First-principles data

crystal & space group & method & result \\
\hline
ordered Ta$_{0.5}$Nb$_{0.5}$S$_{2}$ & Pm, monoclinic & r2SCAN+rVV10 & largest atomic moment 0.47 μB; magnetisation 0.00 T; lead of parallel spins over the best other order -34 meV per magnetic atom \\
Be2 La1 Pt3 & P6/mmm, hexagonal & r2SCAN & energy above competing phases -39 meV/atom; states at Fermi level 0.30 per eV per atom \\
ThTe2 & Pnma & r2SCAN & formation energy -1.4 eV/atom \\
TiPd4Zn3 & P21/m & r2SCAN & bulk modulus 164 GPa \\
Hf1 O5 Sc2 & P$\bar{1}$, triclinic & r2SCAN, of the electrons alone, at long wavelengths & birefringence 0.033 \\
CaPtSc6I12 & R-3 & r2SCAN+rVV10 & formation energy -1.4 eV/atom \\
Hf1 Pt1 & P6$_{3}$/mmc, hexagonal & r2SCAN & magnetic moment 0.0 μB/atom \\
Cr2 Ti1 & P4/nmm, tetragonal & r2SCAN & largest atomic moment 2.52 μB; magnetisation 0.00 T; size of the spin polarisation at Fermi level 0.00 % \\
BeSiAs2 & Pmc21 & HSE06 & calculated least direct gap 1.54 eV \\
Bi1 Nb1 O4 & C2/c, monoclinic & r2SCAN & formation energy -2.3 eV/atom \\
B7 C1 Lu2 Mn2 & Pmc2$_{1}$, orthorhombic & r2SCAN & volume 9 Å³/atom \\
poitevinite (CuSO$_{4}$·H$_{2}$O) & - & r2SCAN & free energy of adsorbed OH 2.19 eV; free energy of the step from OH to O 2.49 eV; distance from 1.6 eV of the free energy of the step from OH to O 0.89 eV \\